rev-vdW-DF2 predicts that the band of the Al-O stretch of O bonded to Al and two Zn (mixed with the skeletal bend at Zn bonded to four O; one mode per cell) at the reacting site before the step O-AlCl2* + H2O → O-AlCl(OH)* + HCl (earlier: AlCl3 monomer binds at O-H and loses Cl as HCl) on a-InGaZnO$_{4}$ terminated by OH at an areal density of 6.9 nm⁻² (1.2 nm² supercell) (remark: not checked against measurements; one small patch, and a learned potential made the glass) has an infrared intensity (per cell, field normal to the surface) of 51 km/mol. HSE06-D3(BJ) predicts that the band of the bend of SH bonded to Hf (mixed with the torsion of OH bonded to Si; one mode per cell) at the reacting site after the step O-HfBr3* + H2S → O-HfBr2(SH)* + HBr (earlier: HfBr4 binds at O-H and loses Br as HBr) on hydroxylated α-cristobalite SiO$_{2}$(101) (single silanols, 4.9 OH/nm²) (1.6 nm² supercell) (remark: not checked against measurements; the product may have lower forms) has an infrared intensity (per cell, field normal to the surface) of 0.5 km/mol. rev-vdW-DF2 gives the band of the antisymmetric Si-H stretch of SiH2 bonded to C and Si (one mode per cell) at the reacting site after the step SiH3CH3(g) → SiH2CH3* + H* (at an adatom and the nearest rest atom (bare Si and bare Si)) on clean Si(111)-2×2 with adatoms (1.5 nm² supercell) (remark: not checked against measurements; the product may have lower forms) an infrared intensity (per cell, field normal to the surface) of 0.1 km/mol. DFT-PBEsol gives the band of the N-H stretch of hydrogen-bonded NH bonded to two Si (one mode per cell) at the reacting site after the step N-H* + HfI4 → N-HfI3* + HI on β-Si$_{3}$N$_{4}$(0001) with NH$_{2}$ and NH coverages of 6.0 and 6.0 nm⁻² (1.5 nm² supercell) (remark: not checked against measurements; the product may have lower forms) an infrared intensity (per cell, field normal to the surface) of 51 km/mol.